* HfTiO4, (001) film, about 7 Å thick (on the ordered crystal's own axes): optB86b-vdW+U electron affinity 3.89 eV
* alpha-cristobalite SiO$_{2}$ (001) surface (space group P4$_{1}$2$_{1}$2), 5.3 Å film: HSE06 electron affinity 3.82 eV [experiment: SiO2 (amorphous): electron affinity = 0.9 eV (300 K, approximate)]